First-principles data

At the rev-vdW-DF2 level, the reaction Ru(cymene)(tmm)(g) + 28 H2O(g) → Ru(s) + 14 CO2(g) + 38 H2(g) (cymene: p-cymene, tmm: trimethylenemethane) (remark: this method missed its lab check, putting depositions too far uphill) shows a ΔE<sub>rxn</sub> (electronic) of 13.39 eV, a Δ<sub>r</sub>G at 200 °C, p<sub>i</sub> = 1 bar for every gas of -5.12 eV, a Δ<sub>r</sub>G at 300 °C, p<sub>i</sub> = 1 bar for every gas of -7.57 eV and a Δ<sub>r</sub>G at 400 °C, p<sub>i</sub> = 1 bar for every gas of -10.13 eV.
At the ωB97M-V/SMD//B3LYP-D4 level, the reaction of SiH(NH<sub>2</sub>)<sub>2</sub>-NHSiH<sub>3</sub> (H-rich nitride or polysilazane model cluster) with liquid water to break the Si–N bond with the aid of H<sub>3</sub>PO<sub>4</sub> (3 further explicit waters, etchant at 1 mol/L, associative path) (remark: this method missed its lab check) shows an electronic energy ΔE of the third reaction intermediate (adduct) measured from the separated reactants of -124.7 kJ mol⁻¹, an electronic energy of the fourth transition state (hydrogen transfer) relative to the isolated reactants of -122.8 kJ mol⁻¹, an electronic energy of INT4 (adduct) relative to the separated reactants of -129.0 kJ mol⁻¹, a TS5 electronic energy for the Si–O scission step referenced to the reactants at infinite separation of -110.1 kJ mol⁻¹, a ΔE<sub>el</sub>(INT5, adduct) vs. separated reactants of -139.2 kJ mol⁻¹ and an electronic energy of the sixth transition state relative to the separated reactants (H transfer) of -102.7 kJ/mol.
According to transition-state theory on r2SCAN+rVV10, Ge2H6 adsorbed on dried amorphous SiO2, with strained, exposed Si and 1.4 free OH per nm² (1.45 nm² cell) (remark: not checked against measurements; one patch of a glass that a learned potential made; the slab has a lower form) has an Arrhenius E<sub>a</sub> for molecular desorption at 250 °C of 0.41 eV, a log₁₀ of the Arrhenius prefactor for desorption of the intact molecule, in s⁻¹, at 250 °C of 16.0, a log10 of the rate constant for non-dissociative desorption in s⁻¹ at 150 °C of 11.1, a log10 of the rate constant for non-dissociative desorption in s⁻¹ at 250 °C of 12.0, a log10 of the rate constant for non-dissociative desorption in s⁻¹ at 350 °C of 12.6 and a log10 of the rate constant for non-dissociative desorption in s⁻¹ at 450 °C of 13.1.
According to scalar-relativistic PBE0, an isolated pair of neutral As and Ru atoms (lowest electronic state found, spin-unrestricted) (remark: unlike r2SCAN's) has a twice the total spin projection (2S_z) at 0.8 Å of 1.